Computed values

compound; space group; system; theory; μ(Os) far from the fault [μB]
cubic Ag; Fm-3m, no. 225; osmium on a silver site at a coherent twin boundary (CTB) on (111); r2SCAN; 0.87